Relaxed structures from a DFT study of the aqueous cleavage of the Mo-O bond of MoO2(OH)-OMoO2OH (a cluster model of MoO3) by OH⁻; 4 further explicit waters, hydrolysis

They can include metastable forms and fragments. Learned potentials proposed many of the starting structures.

The reactants' complex (11 H, 2 Mo and 12 O atoms, charge -1, singlet), relaxed in B3LYP-D4 in a continuum of water:
25
pbc="F F F"
O -0.923 -4.166 -1.398
Mo -0.201 -2.639 -1.032
O 1.469 -2.66 -1.511
O -0.297 -2.345 0.693
O -1.105 -1.27 -1.979
Mo -1.375 0.602 -1.976
O -2.534 1.013 -0.747
O 0.131 1.436 -1.641
O -1.978 1.104 -3.515
O 0.154 1.091 2.343
O 1.78 -0.701 1.593
O -1.91 -0.255 1.655
O 2.446 -0.029 -0.979
O 0.441 2.948 0.587
H 1.108 -1.383 1.36
H 1.67 0.51 -1.245
H 0.244 1.867 1.677
H 2.11 -0.401 0.707
H 0.885 0.397 2.078
H -0.728 0.605 2.112
H -2.225 0.196 0.838
H 2.226 -0.932 -1.29
H -1.442 -1.056 1.326
H -0.265 3.612 0.609
H 0.316 2.456 -0.265

The products' complex (11 H, 2 Mo and 12 O atoms, charge -1, singlet), relaxed in B3LYP-D4 in a continuum of water:
25
pbc="F F F"
O 1.69 1.886 0.061
Mo 0.114 2.509 0.461
O 0.283 3.993 1.331
O -0.871 2.842 -1.095
O -0.727 1.326 1.47
Mo -1.697 -1.822 -0.638
O -3.001 -2.622 -1.435
O -0.872 -2.948 0.425
O -0.545 -1.22 -1.816
O -2.407 -0.393 0.349
O -0.738 1.167 -3.114
O 1.95 -0.712 -0.756
O 0.653 -0.366 3.058
O 1.407 -2.066 1.308
H -0.808 2.205 -1.879
H 1.906 0.236 -0.481
H -1.777 0.252 0.789
H -0.663 0.272 -2.703
H 0.084 1.285 -3.615
H 1.103 -0.868 -1.238
H 1.702 -1.502 0.476
H 0.145 0.3 2.525
H 1.385 0.127 3.459
H 0.533 -2.493 1.016
H 1.151 -1.388 2.042

The reactants' complex (11 H, 2 Mo and 12 O atoms, charge -1, singlet), relaxed in B3LYP-D4 in a continuum of water:
25
pbc="F F F"
O -1.59 -2.104 -2.41
Mo -0.681 -0.731 -1.957
O -1.427 0.577 -2.766
O 0.908 0.8 -1.227
O -1.41 -0.43 -0.191
Mo -1.838 0.383 1.424
O -3.504 0.862 1.428
O -0.823 1.794 1.666
O -1.554 -0.758 2.717
O 0.819 -1.096 -3.131
O 0.69 -2.079 -0.618
O 0.882 -1.848 2.071
O 1.81 0.681 1.34
O -0.235 3.196 -0.649
H 0.498 1.699 -1.136
H 1.011 1.182 1.605
H 1.521 -0.428 -3.075
H 0.736 -1.998 0.37
H 1.606 -2.136 -0.931
H 1.308 0.634 -0.333
H 0.012 -1.58 2.452
H 1.635 -0.224 1.677
H 1.211 -2.583 2.61
H -0.537 2.821 0.211
H -1.049 3.368 -1.146

The reactants' complex (11 H, 2 Mo and 12 O atoms, charge -1, singlet), relaxed in B3LYP-D4 in a continuum of water:
25
pbc="F F F"
O -1.868 -1.793 -2.509
Mo -0.859 -0.528 -1.96
O -1.546 0.897 -2.605
O 0.839 0.816 -1.138
O -1.536 -0.362 -0.148
Mo -1.689 0.438 1.519
O -3.147 -0.107 2.278
O -1.738 2.176 1.362
O -0.31 -0.031 2.509
O 0.574 -0.859 -3.223
O 0.46 -2.076 -0.818
O 0.342 -2.637 1.805
O 2.095 0.166 1.174
O -0.081 3.278 -0.523
H 0.532 1.741 -0.942
H 1.322 0.523 -0.322
H 1.305 -0.224 -3.149
H 0.388 -2.256 0.161
H 1.405 -2.048 -1.027
H 1.297 0.149 1.753
H 0.09 -1.771 2.2
H 2.616 0.923 1.482
H -0.397 -3.231 2.009
H 0.588 3.83 -0.089
H -0.683 2.986 0.202
